{"formula": "bare Mo(110)", "case": "surface Mo atom (bonded to H and 10 Mo, and to C of the adsorbate; level with the adsorbate-free surface's top heavy atom; one of 2 alike) beside intact adsorbed MgCp2, coverage 0.89 per nm²", "xc": "r²SCAN ΔSCF on r²SCAN+rVV10 geometries", "remark": "its lab check passed, but had no case like this; partly dissociated, with a bond stretched by over 18%", "molybdenum 3d5/2 electron binding energy below the Fermi level after calibration against a single experimental peak [eV]": 227.64, "XPS chemical shift of Mo 3d5/2 from the substrate component [eV]": -0.26, "Mo 3d5/2 BE shift from the substrate line (initial-state part only) [eV]": -0.17, "final-state contribution to the Mo 3d5/2 core-level shift relative to the substrate peak [eV]": -0.09}